Calculated properties

Within optB88-vdW//rev-vdW-DF2, the elementary step *NH3 → *NH2 + *H on Ir(211) in the presence of 1.6 adsorbed MeCp per nm² (lateral cell area: 1.82 nm²) (remark: not checked against measurements) is found to have a reaction energy with each species adsorbed separately of -0.66 eV.

Interstitial Cl in MoSi2 in I4/mmm (another low site, Cl takes a site of Si and pushes that atom out, Cl next to 5 Mo and 5 Si, host Si displaced off the lattice sites, 0.22 Å from the nearest ideal Si site) was studied in r2SCAN meta-GGA, where its Cl LVM energy (lowest of 3 modes, fixed host) equals 28 meV, its intermediate ħω of the three localized Cl modes in a rigid host lattice equals 29 meV and its energy of the highest of the three local vibrational modes of Cl in a frozen host lattice equals 36 meV.

Co replacing C at the 90° Lomer dislocation in C in Fd-3m (Burgers vector 1/2⟨110⟩, line along ⟨110⟩, glide plane (001), core structure: 5/7 ring, one defect per 10.1 Å of line) was studied in HSE06 on r2SCAN geometries (remark: not checked against measurements; the crystal between the cell's cores is strongly sheared), where its ε(0/-1) − E_VBM in the bulk equals 3.27 eV and its ε(-1/-2) − E_VBM in the bulk equals 4.59 eV.

(0001)-oriented wurtzite Al0.67Sc0.33N sandwiched between bottom Mo(110) and top Al(111) in short circuit (8 cation planes thick, ordered alloy with zigzag chains of the rarer cation, bcc Mo and fcc Al strained to fit the film, abrupt single-domain model, polarized toward the top interface, at the interface that the polarization points toward) was studied in r2SCAN+rVV10 (remark: not checked against measurements), where its interface distance d from the film's terminal cations to the electrode's first atomic layer equals 2.69 angstrom, its buckling of the first electrode layer equals 0.05 angstrom, its Bader charge summed over the near half of the electrode, per interface area equals -3.01 e/nm², its average net Bader charge of the outermost N in the film equals -2.24 e and its largest outward offset of the film's N from its terminal cation layer equals -0.51 angstrom.

A chromium interstitial defect in fluorite CaF2 was studied in DD-RSH-CAM (remark: a lower state may be missing; less sure for a partly filled d or f shell; the host's gap may be too wide; this method missed its lab check), where its (3+/2+) CTL above the VBM equals 6.04 eV, its (3+/2+) CTL below the CBM equals 7.30 eV, its (2+/+) CTL above the VBM equals 9.18 eV, its (2+/+) CTL below the CBM equals 4.17 eV, its (+/-) CTL above the VBM equals 11.31 eV and its (+/-) CTL below the CBM equals 2.03 eV.

Within r2SCAN meta-GGA, an O vacancy defect near the polar-face SiO2/4H-SiC interface, model no. 4 (3.3 Å into the amorphous SiO2 from interface 1, the Si face, (0001), of 4H-SiC against SiO2, total charge 0, reaction: Si-Si + a free H atom → Si• + H-Si, or a bridge of H) (remark: one path at one site in one model; may include a change elsewhere in the stack; a doubtful saddle; no saddle lies above both ends; only H's modes are counted; not checked against measurements) is found to have a forward-barrier shift from zero-point motion with hydrogen of 0.000 eV, a zero-point correction to the forward migration or reaction barrier for ²H of 0.000 eV, a ΔE_ZPE,rev (H) of -0.213 eV, a zero-point contribution to the barrier of the back reaction with deuterium of -0.150 eV, a reaction-energy shift from zero-point motion for ¹H of 0.213 eV and a zero-point energy correction to the reaction energy, with deuterium of 0.150 eV.

Within GGA-PBEsol, the band of the symmetric Si-O stretch of O bonded to C and Si (the lower in wavenumber of 2 such; one mode per cell) at the reacting site after the step O-H* + SiPh(OMe)3 → O-SiPh(OMe)2* + MeOH on hydroxylated α-Al2O3(0001), with 15.3 bridging OH per nm² (1.4 nm² cell) (remark: such values missed their lab check in r2SCAN+rVV10; the product may have lower forms) is found to have a harmonic frequency ω of 658 cm-1.

Within optB88-vdW//rev-vdW-DF2, HCOOH(ads) → CHOH(ads) + O(ads) on Rh(211) at a Cl precoverage of 5.6 nm⁻² (lateral cell area: 1.07 nm²) (remark: not checked against measurements) is found to have a reaction energy with each species adsorbed separately of 0.88 eV.